Simulation summary

Within LAK on r2SCAN geometries, an O atom (neighbours Ga at 1.82 Å (which has 3 O), Zn at 1.88 Å (4 O), Zn at 1.93 Å (4 O); 3.35 Å from the defect) at an O vacancy (charge +1; the missing O was bonded to 2 Ga and 1 Zn; nearest metals Ga at 1.8 Å, Zn at 2.1 Å, Ga at 2.6 Å, Zn at 3.2 Å and Ga at 3.5 Å) in amorphous Ga-Zn oxide (Ga:Zn = 1:1) (remark: a learned potential made the glass; this form is never the stable one in HSE06) is found to have a net s spin on the atom (in its PAW sphere) of 0.006 electrons and a net p spin on the atom (in its PAW sphere) of 0.061 electrons.

(2,4-dimethylpentadienyl)(ethylcyclopentadienyl)ruthenium adsorbed on bare θ-TaN(0001), ending in Ta (coverage 1.12 per nm², intact) was studied in vdW-DF2 (remark: the same calculation in r2SCAN+rVV10 missed its lab check; partly dissociated, with a bond stretched by over 18%; the surface is metastable, as it has a lower form; at best metastable, as a reacted form is lower in r2SCAN+rVV10), where its adsorption energy (negative if bound) equals -2.29 eV.

A Ga atom (bonded to 4 O; 3.46 Å from the defect) at an O vacancy (charge 0; the missing O was bonded to 1 In, 2 Ga and 1 Zn; nearest metals Ga at 1.5 Å, Ga at 1.7 Å, Zn at 2.2 Å, In at 2.4 Å and Ga at 3.5 Å) in glassy InGaZnO₄ was studied in r2SCAN meta-GGA (remark: not checked against measurements; a learned potential made the glass; with the core hole its sign may differ), where its initial-state Ga 1s binding-energy shift (relative to its element's mean in the defect-free film) equals -0.39 eV and its initial-state Ga 1s binding-energy shift (relative to the same atom without the defect) equals 0.02 eV.

A Zn atom (neighbours O at 1.88, 1.98, 1.98 and 2.05 Å; H at 1.75 Å; nearest metal In at 2.91 Å; 1.75 Å from the defect) at interstitial H (charge 0; as H on metal; nearest metals Zn at 1.7 Å, In at 2.1 Å, In at 3.0 Å, In at 3.1 Å and In at 3.2 Å) in amorphous In-Zn oxide (In:Zn = 5:1) was studied in r2SCAN meta-GGA (remark: a learned potential made the glass; the structure isn't a minimum in HSE06; this form is never the stable one in HSE06), where its net s spin on the atom (in its PAW sphere) equals -0.016 electrons, its net p spin on the atom (in its PAW sphere) equals -0.011 electrons and its net d spin on the atom (in its PAW sphere) equals 0.101 electrons.

Within HSE06 hybrid DFT, an O vacancy near the interface of monoclinic HfO2(001) on amorphous SiO2 (2.5 Å into the monoclinic HfO2 from interface 1, at a site bonded to 4 Hf) (remark: one site in one model; shallow levels aren't counted) is found to have a stable charge with the Fermi level at the VBM of monoclinic HfO2 of 2 e and a stable charge with the Fermi level at the CBM of monoclinic HfO2 of -2 e.

An O atom (bonded to 2 In and 2 Zn; 2.65 Å from the defect) at interstitial H (charge -1; as H on metal; nearest metals Zn at 1.6 Å, Zn at 1.9 Å, In at 2.9 Å, Zn at 3.0 Å and Zn at 3.0 Å) in amorphous In-Zn oxide (In:Zn = 1:3) was studied in r2SCAN meta-GGA (remark: not checked against measurements; a learned potential made the glass; usually not the lowest form at this charge; without the cell's charged background, about 0.2 eV higher per unit of positive charge; with the core hole its sign may differ), where its initial-state O 1s binding-energy shift (relative to its element's mean in the defect-free film) equals 0.09 eV and its initial-state O 1s binding-energy shift (relative to the same atom without the defect) equals -0.13 eV.

Within ωB97M-V/C-PCM//B3LYP-D4, NH₂OH + Si(NH₂)(NHSiH₃)₃ → NH₃ + Si(ONH₂)(NHSiH₃)₃ (in water) (undissociated molecules at 1 mol/L in pure water, no explicit solvent) (remark: checked against only a few measurements) is found to have a Gibbs energy of reaction at 25 °C of -41.5 kJ/mol.

Within rev-vdW-DF2//r2SCAN+rVV10, bis(1-dimethylamino-2-propoxo)nickel adsorbed on α-cristobalite SiO2(101) with 4.9 single silanols per nm² (coverage 0.61 per nm², intact) (remark: the same calculation in r2SCAN+rVV10 missed its lab check) is found to have an adsorption energy (negative if bound) of -1.66 eV.

Within r2SCAN meta-GGA, a Ga atom (neighbours O at 1.82, 1.83 and 1.90 Å; H at 1.59 Å; nearest metal Ga at 3.07 Å; 1.59 Å from the defect) at an O vacancy holding one H (charge -1; as H on metal; the missing O was bonded to 2 In and 1 Ga; nearest metals In at 1.9 Å, Ga at 2.1 Å, In at 2.3 Å, Zn at 2.7 Å and Zn at 3.2 Å) in amorphous mixed oxide of indium, gallium and zinc in the atomic proportions 2:1:1 (remark: not checked against measurements; a learned potential made the glass; it may ionize in a larger cell; metals trap two of the electrons, and in HSE06 such forms are almost never as stable as charge +1; without the cell's charged background, about 0.2 eV higher per unit of positive charge; with the core hole its sign may differ) is found to have an initial-state Ga 1s binding-energy shift (relative to its element's mean in the defect-free film) of -0.06 eV and an initial-state Ga 1s binding-energy shift (relative to the same atom without the defect) of -0.04 eV.

Within r2SCAN+rVV10, H₂S on a-Si₃N₄ with 4.3 F and 4.3 NH per nm² (coverage 0.86 per nm², intact) (remark: not checked against measurements; one small patch, and a learned potential made the glass; the surface is metastable, as it has a lower form) is found to have an adsorption energy (negative if bound) of -0.42 eV.

Within DFT (PBEsol), the band of the antisymmetric Si-H stretch of SiH3 bonded to Ge (one mode per cell) at the reacting site before the step SiH3* → SiH* + H2(g) (at two bonded surface atoms (Ge-SiH3 and Ge-H)) on otherwise H-passivated (110) surface of Si (1.3 nm² cell) is found to have a mean length of the stretching bonds of 1.501 Å.

Within transition-state theory on ωB97M-V//r2SCAN+rVV10, (cyclopentadienyl)tris(dimethylamido)hafnium adsorbed on a full inhibitor layer of pivalic acid (bound by tBuCOOH + OH* → C5H9O2* + H2O; 3.3 per nm²), less one molecule per cell, on amorphous HfO₂ with 6.7×10¹⁴ OH/cm² (1.19 nm² cell) (remark: not checked against measurements; one patch of a glass that a learned potential made; with estimated vibrations) is found to have a Arrhenius activation energy of molecular desorption (250 °C) of 1.15 eV, a log10 of the rate constant of molecular desorption in s⁻¹ (150 °C) of 5.4, a log10 of the rate constant of molecular desorption in s⁻¹ (250 °C) of 8.0 and a log10 of the rate constant of molecular desorption in s⁻¹ (350 °C) of 9.8.

Within r2SCAN meta-GGA, vacancy-assisted silver migration in RuAl (space group Pm3̄m, No. 221) (on Ru's site, paired with a vacancy of Ru, rich limits set by the pure elements or spontaneous vacancies, ignoring other compounds) (remark: this method missed its lab check; an upper bound; diffusion in real samples may be far faster) is found to have an activation energy of diffusion with equilibrium vacancies (Ru-rich) of 3.90 eV and an activation energy of diffusion with equilibrium vacancies (Al-rich) of 2.48 eV.

Within DFT-LDA, tetragonal (P42/nmc) ZrO2 with Mg on 3.12% of the cation sites and compensating vacancies on 1.56% of the O sites (clamped to the polar phase's (111) plane at 0% biaxial strain, in its own lowest orientation, one quasi-random Zr31MgO63 cell) (remark: not checked against measurements) is found to have a mean optical permittivity of 5.50.

Within rev-vdW-DF2 on r2SCAN+rVV10 geometries, one In atom on free-standing graphene with a divacancy whose 4 rim atoms are alternately substituted by N and O (remark: not checked against measurements) is found to have a barrier to pass through the sheet from where it lands of 2.30 eV.

Y₃Ag₃Ga₈ (space group Immm, No. 71) (r2SCAN structure, axes a < b < c) was studied in r2SCAN + spin-orbit coupling, where its product ρλ of resistivity and mean free path (constant mean free path, along a) equals 27.9 ×10⁻¹⁶ Ω m², its product ρλ of resistivity and mean free path (constant mean free path, along b) equals 48.8 ×10⁻¹⁶ Ω m², its product ρλ of resistivity and mean free path (constant mean free path, along c) equals 29.7 ×10⁻¹⁶ Ω m² and its product ρλ of resistivity and mean free path (constant mean free path, from the conductivity's mean over directions) equals 33.3 ×10⁻¹⁶ Ω m².

Within r2SCAN meta-GGA, Si on N's site in wurtzite GaN (space group P63mc) (net spin 0 μB at charge +3 and 1 μB at charge +2) (remark: it has rearranged away from the named sites; one charge is never the lowest (negative U); the same atoms are lower as another defect; such values missed their lab check) is found to have an emission width at 0 K (electron capture at charge +3) of 0.36 eV.

one Ru atom on free-standing monolayer 1H-MoSe2 with a vacancy of one Mo and all its six Se neighbours (where it lands) was studied in r2SCAN+rVV10 (remark: this method missed its lab check), where its distance from the sheet's mid-plane equals 0.41 Å.

Within CCSD(T)//ωB97X-D3(BJ), gaseous GeH3(SiH3) (name: (silyl)germane) (remark: not checked against measurements) is found to have an adiabatic ionization energy of 9.46 eV.

Within r2SCAN meta-GGA, an O atom (bonded to 2 In and 2 Zn; to 3 In and 2 Zn without the defect; 2.69 Å from the defect) at an O vacancy (charge +2; the missing O was bonded to 1 In and 2 Zn; nearest metals Zn at 2.2 Å, Zn at 2.3 Å, In at 2.4 Å, Zn at 3.1 Å and In at 3.1 Å) in amorphous mixed oxide of indium, gallium and zinc in the atomic proportions 2:1:3 (remark: not checked against measurements; a learned potential made the glass; without the cell's charged background, about 0.2 eV higher per unit of positive charge; with the core hole its sign may differ) is found to have an initial-state O 1s binding-energy shift (relative to its element's mean in the defect-free film) of 0.70 eV and an initial-state O 1s binding-energy shift (relative to the same atom without the defect) of 0.32 eV.

the reaction Ni(EtCp)2* → Ni(cyclo[C(CHCH3)CHCHCHCH])(EtCp)* + H* on Al/Ni-terminated NiAl(110) was studied in harmonic transition-state theory on r2SCAN+rVV10//rev-vdW-DF2 (remark: the same calculation in rev-vdW-DF2 missed its lab check on barriers), where its log10 of the forward rate constant in s⁻¹ (200 °C) equals 2.2, its log10 of the forward rate constant in s⁻¹ (300 °C) equals 3.9, its log10 of the forward rate constant in s⁻¹ (400 °C) equals 5.2, its log10 of the backward rate constant in s⁻¹ (300 °C, per site at unit coverages) equals 0.6 and its log10 of the reaction probability per collision from the gas (300 °C) equals -6.4.

Within ωB97M-V/SMD//B3LYP-D4 with no outer waters, [CoCl₄]2- in aqueous media (tetrahedral, quartet) is found to have a Wiberg bond order from Co to Cl of 0.31.

Within ωB97M-V//ωB97X-D3(BJ), the gas-phase addition MoO2I2 + Si2H6 → MoO(SiH3O)(SiH3)I2 (remark: not checked against measurements) is found to have a reaction enthalpy at 298 K of -83.9 kJ/mol, a Gibbs energy of reaction at 100 °C and 1 bar of -25.0 kJ/mol, a Gibbs energy of reaction at 200 °C and 1 bar of -8.4 kJ/mol, a Gibbs energy of reaction at 300 °C and 1 bar of 8.2 kJ/mol and a Gibbs energy of reaction at 400 °C and 1 bar of 24.7 kJ/mol.

An O atom (bonded to 4 Zn; 3.63 Å from the defect) at interstitial H (charge +1; as a hydroxyl; nearest metals Zn at 2.6 Å, Zn at 2.7 Å, Zn at 2.8 Å, Zn at 3.0 Å and Zn at 3.0 Å) in amorphous Ga-Zn oxide (Ga:Zn = 1:5) was studied in r2SCAN meta-GGA (remark: such values missed their lab check; a learned potential made the glass; includes a lasting rearrangement of the glass), where its quadrupole coupling C_Q of ¹⁷O equals -2.33 MHz and its field-gradient asymmetry η equals 0.28.